1. Sn$_{3}$ZnSe$_{4}$ (space group Amm2): DFT-PBEsol lowest zone-centre optic mode frequency (negative when imaginary) 41.28 cm^-1
2. Mg$_{4}$Hg$_{2}$Te$_{3}$S$_{3}$ (space group P1): DFT (r2SCAN) lowest zone-centre optic mode frequency (negative when imaginary) 28.45 cm^-1, ⟨ε$_{∞}$⟩ 5.867, n$_{∞}$ (orientational average) 2.422